Simulation summary

When a film, in (001) orientation, of Nb₂Ru (about 10 Å thick, with Al for the outermost Nb) is calculated with DFT-HSE06, the WF is 2.94 eV.
When the AuAsO₃ (100) surface in C2/m (9.7 Å film) is calculated with DFT-HSE06, the E_vac − E_VBM is 6.22 eV.
When Ta₄Nb₅ in P-3m1 is calculated with DFT-r2SCAN, the D(E) averaged from about 0.2 eV below to about 0.2 eV above E_F is 1.325 states/eV per atom.
We ran DFT-PBEsol on the Mg₂ZrRh (100) surface in I4/mmm (8.6 Å film) and found that its specific surface energy is 1.31 J/m^2.